Calculated properties

At the B2GP-PLYP-D3(BJ)//ωB97X-D3(BJ) level, the gas-phase DEA reaction SiClBr2I + e⁻ → SiClBr2 + I⁻ (remark: not checked against measurements) shows a thermochemical reaction threshold ΔE(0 K) of 0.07 eV. According to r2SCAN-D4//ωB97X-D3(BJ), the gas-phase ion-pair formation e⁻ + IrH2Cl → IrH2⁺ + Cl⁻ + e⁻ (remark: not checked against measurements) has a thermochemical reaction threshold ΔE(0 K) of 8.78 eV. According to r2SCAN-D4//ωB97X-D3(BJ), the gas-phase dissociative electron attachment e⁻ + GaBr3(SMe2) → GaBr3⁻ + Me2S (remark: not checked against measurements) has a thermochemical reaction threshold ΔE(0 K) of -0.98 eV. According to r2SCAN-D4//ωB97X-D3(BJ), the gas-phase dissociative ionization e⁻ + GeMe2(SiH3) → GeMe(SiH3)⁺ + CH3 + 2 e⁻ (remark: not checked against measurements) has a thermochemical reaction threshold ΔE(0 K) of 9.86 eV. At the B2GP-PLYP-D3(BJ)//ωB97X-D3(BJ) level, the gas-phase dissociative ionization e⁻ + TiCp(NH2)3 → TiCp(NH2)2⁺ + NH2 + 2 e⁻ (remark: not checked against measurements) shows a thermochemical reaction threshold ΔE(0 K) of 9.36 eV. At the CCSD(T)//ωB97X-D3(BJ) level, the gas-phase dissociative electron attachment e⁻ + InMeI → InMe + I⁻ (remark: not checked against measurements) shows a thermochemical reaction threshold ΔE(0 K) of -1.39 eV. According to B2GP-PLYP-D3(BJ)//ωB97X-D3(BJ), the H⁻ + CI⁺ ion-pair channel of gas-phase CHI under electron impact (remark: not checked against measurements; a ground state's spin is unsure) has a thermochemical reaction threshold ΔE(0 K) of 11.34 eV. At the PBE0-D3(BJ)//ωB97X-D3(BJ) level, the gas-phase dissociative electron attachment e⁻ + CF3CH=CF2 → CF2=CH + CF3⁻ (parent molecule: 1,1,3,3,3-pentafluoropropene) (remark: not checked against measurements) shows a thermochemical reaction threshold ΔE(0 K) of 3.12 eV.